With r2SCAN with spin–orbit coupling, we obtain for Ta2Rh2InSb (No. 122) (remark: The undoped crystal's own electrons and holes change the coefficient by 10 μV/K or more up to 10¹⁹ per cm³ at 900 K, and the second set's often at heavier doping and lower temperature too. Those values hang on the gap, and on giving electrons and holes the same relaxation time. HSE06 gives these bands a gap of 1.21 eV) a undoped Seebeck coefficient (600 K) of -163 μV/K and a undoped Seebeck coefficient (900 K) of -179 μV/K.